Simulation summary

Formula & Case & Functional & Remark & Shear DW width (FK model) [nm] \\
\hline
bilayer of MoSSe (S-Mo-Se from the bottom) on MoSSe (Se-Mo-S from the bottom) sliding from AbA BcB to AbA CaC stacking & out-of-plane pressure of 1 GPa, stacking labeled bottom to top, anions in uppercase & r2SCAN+rVV10 & this method missed its lab check & 3.38 \\
2L GaTe with parallel GaSe-type layers, sliding AbbA BccB → AbbA CaaC & bottom-up stacking notation, uppercase anions & DFT (LDA) & the same calculation in r2SCAN+rVV10 missed its lab check & 3.65 \\